formula & symmetry & system & theory & remark & common logarithm of the permeability coefficient in atoms per metre per second at 100 °C & common logarithm of the permeability coefficient in atoms per metre per second at 400 °C & common logarithm of the permeability coefficient in atoms per metre per second at 800 °C \\
\hline
RuO₂ & #136 & interstitial F diffusion, fastest diffusion direction [001], 1 bar F₂, dilute limit assumed, compound formation neglected & r²SCAN + harmonic transition-state theory & not checked against measurements; run without spin, though r2SCAN would give the crystal moments; one saddle of the network is mostly a move of host atoms, with an assumed prefactor; an unconverged hop may be higher; a lower path may have been missed & -8.3 & 3.4 & 8.8 \\